Calculated properties

Q: What does rev-vdW-DF2//r²SCAN+rVV10 give for Mo(CO)6 adsorbed on TiN(111) capped by 1 ML O in the next-layer N positions, with one in three O bearing H (0.93 nm² surface unit cell) (remark: not checked against measurements)?
A: The molecular adsorption energy (negative if bound) is -0.45 eV.

Q: What does rev-vdW-DF2//r²SCAN+rVV10 give for methoxo(methyl)bis(methylcyclopentadienyl)hafnium adsorbed on a full inhibitor layer of butanethiol (bound by BuSH + OH* → C4H9S* + H2O; 3.3 per nm²), less one molecule per cell, on amorphous HfO2 with 6.7 OH/nm² (1.19 nm² surface unit cell) (remark: not checked against measurements; one patch of a glass that a learned potential made)?
A: The molecular adsorption energy (negative if bound) is -0.83 eV.

Task: estimate the HSE06-D3(BJ)//r²SCAN+rVV10 result for MoO2Cl2 adsorbed on a full inhibitor layer of trimethoxy(propyl)silane (bound by Si(nPr)(OMe)3 + H* → SiC5H13O2* + CH4O; 2.3 per nm²), less one molecule per cell, on hydroxylated (-111) surface of monoclinic ZrO2, with 4.5 bridging OH groups per nm² (1.33 nm² surface unit cell) (remark: not checked against measurements).
Answer: molecular adsorption energy (negative if bound) -2.69 eV

Task: estimate the r²SCAN+rVV10 result for tetrakis(dimethylamido)hafnium adsorbed on a full inhibitor layer of butylphosphonic acid (bound by BuPO3H2 → PC4H10O3* + ½ H2; 5.4 per nm²) on bare tungsten(110) (1.48 nm² surface unit cell) (remark: not checked against measurements).
Answer: molecular adsorption energy (negative if bound) -0.69 eV